- Co (cobalt) in Fm3̄m, #225, freestanding 3-nm-thick (111)-oriented thin film, number of atomic layers N = 15: PBEsol relaxed interlayer spacing (layers 1 and 2 from the top) 1.938 Å, relaxed interlayer spacing (layers 2 and 3 from the top) 2.034 Å, relaxed interlayer spacing (layers 3 and 4 from the top) 1.985 Å
- HfF₄ (100) with one HfF₄ unit added, reaction Hf* + 4 F* + 2 SiH4(g) → HfH2F2(g) + 2 SiH3F(g) at the added Hf atom (originally bonded to 6 F), surface unit cell of 1.52 nm²: rev-vdW-DF2//r2SCAN+rVV10 (remark: r2SCAN+rVV10 missed its lab check on which materials etch) overall reaction energy per atom removed 3.56 eV
- 4H-SiC in P63mc, S on C's site next to interstitial F, 4H polytype, charge 0, spin 1/2, on the hexagonal site of C, about Cs symmetry, nucleus: Si with 4 C at 1.87 to 1.89 Å, 3.12 Å from the atom with the most spin, mean of 2 alike: PBEsol on HSE06 geometries (remark: probably depends on the cell's size; a mean over unlike nuclei or directions; rough, as it's sensitive to the k-mesh; the isotropic part lacks core polarization) isotropic ²⁹Si hyperfine coupling a -23.7 MHz, axial ²⁹Si hyperfine coupling b (A∥ = a + 2b) -1.28 MHz
- hexagonal cadmium sulphide, Pd dopant on a Cd site: HSE06 distance from the Pd atom to its nearest neighbour, S (charge +1) 2.38 Å, displacement of the Pd atom from the lattice site (charge +1) 0.02 Å, distance from the Pd atom to its nearest neighbour, S (charge -1) 2.37 Å, displacement of the Pd atom from the lattice site (charge -1) 0.53 Å